crystal, case, method, remark, preferred charge state in the p-type limit (Fermi level at the Al0.25Ga0.75N VBM) [e], stable defect charge state at E_F = E_C of Al0.25Ga0.75N [e]
Ga on Si's site near the interface of SiO2 on the polar faces of Al0.25Ga0.75N, "5.8 Å into the amorphous SiO2 from interface 2, the N face, (000-1), of Al0.25Ga0.75N against SiO2, at a site bonded to 4 O", DFT-HSE06, one site in one model; shallow levels aren't counted; includes a wider rearrangement of the stack, 2, -1
V_N defect in the interface region of Al2O3 on Al0.25Ga0.75N(0001), "3.5 Å into the Al0.25Ga0.75N from interface 2, the N face, (000-1), of Al0.25Ga0.75N against Al2O3, at a site bonded to 4 Ga", DFT-HSE06, one site in one model; shallow levels aren't counted, 3, -1